DFT results

Calculations on the Hf(0001)/w-Al0.75Y0.25N(0001)/Hf(0001) junction in short circuit (8 cation planes thick, ordered alloy with zigzag chains of the rarer cation, hcp Hf strained to fit the film, single domain, at the interface that the polarization points toward) with r2SCAN+rVV10 (remark: not checked against measurements; the electrode is strained by up to 5.0%; an interface reacted) yield an area-normalised count of contacts from film nitrogen to electrode hafnium of 10.7 per nm², a length of the shortest contact between nitrogen in the film and hafnium in the electrode of 2.02 Å, an average contact length d_avg from nitrogen in the film to hafnium in the electrode of 2.16 Å, an area-normalised count of contacts from film aluminum to electrode hafnium of 24.2 per nm², a length of the shortest contact between aluminum in the film and hafnium in the electrode of 3.00 Å and an average contact length d_avg from aluminum in the film to hafnium in the electrode of 3.07 Å.